| Crystal | Space group | Case | Functional | Remark | Result |
|---|---|---|---|---|---|
| Ca6SO2Br6 | P-31m | - | rVV10 | - | hole mass (harmonic mean over directions) 0.965 m_e; shear modulus (Hill average) 13.11 GPa; Young's modulus (Hill average) 34.26 GPa; elastic constant C11 66.62 GPa; elastic constant C12 28.12 GPa |
| tetragonal LiGaGeO4 | I-4, #82 | - | HSE06 | doubtful | hole mass (harmonic mean over directions) 4.938 m_e |
| monoclinic BaOCl | C2/m, #12 | - | PBEsol | doubtful | hole mass (harmonic mean over directions) 6.551 m_e |
| tetragonal ordered Mg0.5Hg0.5GeP2 | I-4, #82 | uniaxial strain ∥ [001]: -1.2% | TM | - | hole mass (harmonic mean over directions) 0.294 m_e; energy relative to the unstrained cell 1.172 meV/atom; uniaxial stress, positive in tension -0.559 GPa |
| monoclinic Pb3Zn3S2Se4 | Cm, #8 | - | PBEsol | - | hole mass (harmonic mean over directions) 0.633 m_e |
| CdP2 | Pna21 | - | r2SCAN | - | hole mass (harmonic mean over directions) 0.559 m_e |
| C4H4Cl2 | P-1 | at 3 GPa | rVV10 | doubtful | hole mass (harmonic mean over directions) 1.871 m_e |
| monoclinic Se3Te2 | Cc, #9 | - | vdW-DF-cx | - | hole mass (harmonic mean over directions) 0.922 m_e |
| NaAu3ZrTe4 | P-42m | - | PBEsol | doubtful | hole mass (harmonic mean over directions) 0.581 m_e |
| rhombohedral Al7As4Sb3 | R3, #146 | uniaxial strain ∥ [0001]: +2.4% | LDA | - | hole mass (harmonic mean over directions) 0.199 m_e |
| orthorhombic RbTiPO5 | Pna21, #33 | under 10 GPa pressure | PBEsol | - | hole mass (harmonic mean over directions) 1.686 m_e |
| monoclinic Y2InGaAl3As7 | Cm, #8 | - | PBEsol | - | hole mass (harmonic mean over directions) 0.826 m_e |
| orthorhombic Ta3V3N10 | Amm2, #38 | ε_biax = +1% in the (001) plane, all other strains zero | PBEsol | - | hole mass (harmonic mean over directions) 0.415 m_e; energy relative to the unstrained cell 3.112 meV/atom; mean in-plane stress, positive in tension 4.505 GPa |
| tetragonal BaCaMnO4 | I4mm, #107 | - | r2SCAN | doubtful | hole mass (harmonic mean over directions) 1.361 m_e |
| pyrochlore Bi2Sn2O7 | - | (110) in-plane biaxial strain of +1% | r2SCAN | doubtful | hole mass (harmonic mean over directions) 3.194 m_e |
| hexagonal Rb2AgCuTe2 | P-6m2, #187 | - | mBEEF | - | hole mass (harmonic mean over directions) 0.178 m_e |
| RbKAgP | P21/m | - | r2SCAN | doubtful | hole mass (harmonic mean over directions) 2.727 m_e |
| In2AlBN4 | Pm | - | PBEsol | - | hole mass (harmonic mean over directions) 0.351 m_e |
| tetragonal CHN | I4mm, #107 | under 1 GPa pressure | r2SCAN+D3(BJ) | doubtful | hole mass (harmonic mean over directions) 2.299 m_e |
| orthorhombic MgBeSnPbP4 | Aem2, #39 | - | r2SCAN | doubtful | hole mass (harmonic mean over directions) 0.285 m_e |
| MoW3S8 | Imm2 | -1.5% uniaxial strain along [100] | r2SCAN+D3(BJ) | - | hole mass (harmonic mean over directions) 0.692 m_e; energy relative to the unstrained cell 3.200 meV/atom; uniaxial stress, positive in tension -3.770 GPa |
| tetragonal KGaGeO4 | I-4, #82 | uniaxial strain ∥ [110]: -3% | r2SCAN | - | hole mass (harmonic mean over directions) 4.141 m_e; energy relative to the unstrained cell 3.178 meV/atom; uniaxial stress, positive in tension -1.887 GPa |
| hcp Ar | - | - | SOGGA | doubtful | hole mass (harmonic mean over directions) 3.754 m_e |
| orthorhombic NaAgF2 | Pmma, #51 | - | PBEsol | - | hole mass (harmonic mean over directions) 1.907 m_e |